First-principles data

tetragonal Sr5Mg4Ag in No. 123 by r2SCAN => Re(ε) at 633 nm -1.8, dielectric loss factor ε″ at 633 nm wavelength 10
orthorhombic AgTeBr4 in No. 66 by r²SCAN+rVV10 => minimum Te–Br interatomic distance 2.71 Å, minimum Ag–Br interatomic distance 2.85 Å
tetragonal La2Ni3AuGa4 in No. 115 by r2SCAN => avg. Bader charge (La) 1.55 e, avg. Bader charge (Ni) -0.60 e, avg. Bader charge (Au) -1.04 e, avg. Bader charge (Ga) -0.06 e
hexagonal Rb3Os2Br9 in No. 194 by r²SCAN+rVV10 shifted to the HSE06 gap => refractive index at 589 nm (E ⊥ c) 1.89, refractive index for 589 nm light polarised parallel to the c-axis 2.03
monoclinic C3H4N4O2 in No. 14 by r²SCAN+rVV10 => minimum H–O interatomic distance 1.01 Å, minimum H–N interatomic distance 1.04 Å, minimum C–H interatomic distance 1.09 Å, minimum C–O interatomic distance 1.21 Å, distance between nearest nitrogen atoms 1.29 Å, minimum C–N interatomic distance 1.33 Å
NaHg2GaCl4 in P1 by r²SCAN+rVV10 => volume 27.8 Å³/atom
hexagonal ScAl2B6 in No. 191 by r2SCAN => bulk modulus B0 196 GPa
monoclinic Mn5Pd6Ge in No. 12 by r2SCAN => formation energy from the elements -0.49 eV/atom